First-principles data

crystal, symmetry, system, theory, remark, computed bandgap [eV]
K2HgCl4, C2/m, "(010) surface, 8.3 Å film", TASK, -, 4.20
CaMnSb2(100) surface, "P4/nmm, no. 129", 6.4 Å film, HSE06, not the ground state, 0.00
InTeS(001) surface, "P2_1/c, no. 14", 13.2 Å film, HSE12, -, 1.25
CsAgSnCl6(11-20) surface, "P312, no. 149", 13.6 Å film, HSE06, -, 3.06
La2Sc2N2O3, "Cm, no. 8", -, r2SCAN, -, 1.80
HfTl2Ga, "Fmmm, no. 69", -, PBEsol, -, 0.00
Nb5WMn4(101) surface, "P4/mmm, no. 123", 9.0 Å film, HSE06, -, 0.00
Ta2W4Mo(010) surface, "Cm, no. 8", 4.5 Å film, r2SCAN, -, 0.00
AgInSn(11-20) surface, "R3m, no. 160", 6.7 Å film, optB88-vdW, -, 0.00
NbNi3, -, "(001) thin film, about 14 Å thick, with Sb for the outermost Nb", HSE06, -, 0.00
SrHg3(0001) surface, "P6_3/mmc, no. 194", 10.2 Å film, r2SCAN, -, 0.00
HfV6Ge6(10-11) surface, "P6/mmm, no. 191", 7.8 Å film, HISS, -, 0.00